DFT results

1. rhombohedral Cd1 Te2 Zn1 in R3m, No. 160, Te-site N (N(Te)), at (0, 0, 0.62) on Wyckoff site 3a, growth optimized to form this defect: r²SCAN+rVV10 with HSE06 band edges formation energy with Fermi level at valence band top (charge 0) 2.80 eV, formation energy with Fermi level at valence band top (charge -1) 2.86 eV
2. tetragonal H6 Li1 N3 Na2 in P4_2/m, No. 84, Li on the Na site (Li(Na)), 2a position, fractional coordinates 0, 0, 0, equilibrated with the crystal's decomposition phases: r²SCAN with HSE06 band edges (remark: further charges may be stable) formation energy with Fermi level at valence band top (charge 0) 0.38 eV
3. triclinic Bi4 O11 V2 in P-1, No. 2, Bi-site Eu (Eu(Bi)), 2i site at (0.25, 0.47, 0.66), under the growth conditions most favorable for the defect: r²SCAN with HSE06 band edges formation energy with Fermi level at valence band top (charge 0) 0.21 eV, formation energy with Fermi level at valence band top (charge -1) 2.43 eV
4. tetragonal Cu1 F1 S1 Sr1 in P4/nmm, No. 129, S-site N (N(S)), at the chemical potential limit most favorable to the defect: r²SCAN with HSE06 band edges formation energy with Fermi level at valence band top (charge -1) 5.07 eV